DFT results

Ca2SnO4 in Pbam, gap: HSE06, wavelength: 589, thickness: 500 / an independent-particle absorption spectrum (r²SCAN, shifted to HSE06's gap) / Abbe number 40.8
K2AgPS4 in I-4, gap: HSE06, wavelength: 1064, thickness: 500 / an independent-particle absorption spectrum (r²SCAN, shifted to HSE06's gap) / Abbe number 16.8
magnesium chloride in Pnma, gap: HSE06, wavelength: 589, thickness: 500 / an independent-particle absorption spectrum (r²SCAN+rVV10, shifted to HSE06's gap) / Abbe number 52.0
MgBe₂Cl₆ in C2, gap: HSE06, wavelength: 589, thickness: 500 / an independent-particle absorption spectrum (r²SCAN+rVV10, shifted to HSE06's gap) / Abbe number 53.9
beryllium tungstate in I4₁/amd / r²SCAN with independent particles and HSE06's gap / Abbe number 18.3
ZrNCl in R-3m / r²SCAN+D4 with independent particles and HSE06's gap / Abbe number 21.0
GaTeCl in P1 / r²SCAN+D4 with independent particles and HSE06's gap / Abbe number 11.4
TlNbWO₆ in Ima2, gap: HSE06, wavelength: 589, thickness: 500 / an independent-particle absorption spectrum (r²SCAN, shifted to HSE06's gap) / Abbe number 19.0
Ra₂MgCl₆ in Fm3̄m, gap: HSE06, wavelength: 589, thickness: 500 / an independent-particle absorption spectrum (r²SCAN+rVV10, shifted to HSE06's gap) / Abbe number 48.2
Cs₂VOF₅ in I4mm, gap: HSE06, wavelength: 589, thickness: 500 / an independent-particle absorption spectrum (PBEsol, shifted to HSE06's gap) / Abbe number 37.4
KNaBe₂F₆ in P1, gap: HSE06, wavelength: 589, thickness: 500 / an independent-particle absorption spectrum (r²SCAN+rVV10, shifted to HSE06's gap) / Abbe number 130.0
KLi₂NbS₄ in I4̄2m / an independent-particle absorption spectrum (r²SCAN+D3, shifted to HSE06's gap) (remark: on HSE06's gap) / Abbe number 8.9
RbSnBrF₂ in P2₁/m / an independent-particle absorption spectrum (r²SCAN+rVV10, shifted to HSE06's gap) (remark: on HSE06's gap) / Abbe number 13.3
CsGaO2 in I-42d, gap: HSE06, wavelength: 589, thickness: 500 / an independent-particle absorption spectrum (r²SCAN, shifted to HSE06's gap) / Abbe number 41.9
rhombohedral LaAlO3 in R-3c / r²SCAN with independent particles and HSE06's gap / Abbe number 45.8
NaPa₃O₈ in C2/m, gap: HSE06, wavelength: 589, thickness: 500 / an independent-particle absorption spectrum (r²SCAN+rVV10, shifted to HSE06's gap) / Abbe number 28.2